HSE run on Ca2Cu2Sn (Cmmm) finished: calculated band gap = 0.00 eV
HSE run on Ba2IrZnN (P4/mmm) finished: calculated band gap = 0.00 eV
HSE run on HfNb2O7 (Pa-3, #205) finished: calculated band gap = 5.30 eV
r2SCANh run on Cs2MoF5 (P4/mmm, #123), +1.5% (001) biaxial strain (remark: not the ground state) finished: calculated band gap = 3.07 eV
r2SCAN+SOC run on Sr2MgLi (P4mm, #99) finished: calculated band gap = 0.00 eV
HSE run on CuAlSTe (Cc, #9), +3% (001) biaxial strain, out-of-plane dimension fixed finished: calculated band gap = 2.20 eV
r2SCAN+rVV10 run on rhodium aluminide (RhAl) (P4mm, #99) finished: calculated band gap = 0.00 eV
r2SCAN50 run on Mg5HgO6 (Amm2, #38) finished: calculated band gap = 4.37 eV
revTPSS run on calcium peroxide (CaO2) (C2/c, #15), -1.5% (001) biaxial strain finished: calculated band gap = 3.30 eV
HSE run on BaAu3Ga2 (P6/mmm, #191) finished: calculated band gap = 0.00 eV
M06-SX run on Si7C (P-4m2, #115), +1% (001) biaxial strain, out-of-plane dimension fixed (remark: doubtful) finished: calculated band gap = 0.28 eV
HSE run on Cu2Al7 (P-31m, #162) finished: calculated band gap = 0.00 eV